First-principles data

clean W(110) vs. a-Si3N4 bearing 4.3 NH2/nm² and 4.3 NH/nm², initial uptake of Mo(CO)6 after the inhibitor acetic acid (100 Pa; a full layer wherever it stays), precursor supplied at 10 Pa | transition-state theory on rev-vdW-DF2//r2SCAN+rVV10 (no better than guessing on published processes) (remark: this method missed its lab check on sticking probabilities; first steps on ideal surfaces, not a film's selectivity; one patch of a glass that a learned potential made; the slab has a lower form; this approach missed its lab check on selectivity; uptake on W(110) may be too low) | log10 of the uptake rate ratio of W(110) to Si3N4 at 150 °C -3.8 | log10 of the uptake rate ratio of W(110) to Si3N4 at 250 °C -3.5 | log10 of the uptake rate ratio of W(110) to Si3N4 at 350 °C -3.3